Simulation summary

1. monoclinic hafnium oxide in P2₁/c, zirconium at the hafnium position complexed with strontium at the hafnium position (Zr(Hf)–Sr(Hf)), charge -1, spin 1/2, about C1 symmetry, nucleus: Hf with 7 O at 2.02 to 2.42 Å, 2.03 Å from the atom with the most spin: HSE (remark: the isotropic part lacks core polarization) A_iso(¹⁷⁷Hf) -24.5 MHz, ¹⁷⁷Hf anisotropic hyperfine parameter b (A∥ = a + 2b) -0.90 MHz